Compound, Space group, Case, Functional, Remark, Workfunction [eV]
orthorhombic CrTaSe4, Pmn2_1, "sheet, 2L", rev-vdW-DF2, -, 5.31
hexagonal VPBr, P6_3mc, "sheet, 1L", LDA, doubtful, 4.16